Calculated properties

| Compound | Symmetry | Case | Theory | Remark | Result |
|---|---|---|---|---|---|
| Al₂ZnCoSc₄ | R3̄m, No. 166 | - | SevenNet-0 (machine-learned potential) | - | elastic tensor component C44 18.48 GPa; highest zone-center phonon frequency of the computed cell 262.5 cm-1; VRH Poisson's ratio 0.375; isotropic aggregate VP 4.954 km/s; polycrystalline shear wave velocity 2.217 km/s; θD^el 282.9 K |
| Cu₂ScLaCa₂Se₆ | Pm, No. 6 | SL with (m, n) = (1, 1) | PBEsol | doubtful | CBM effective mass 0.49 m_e |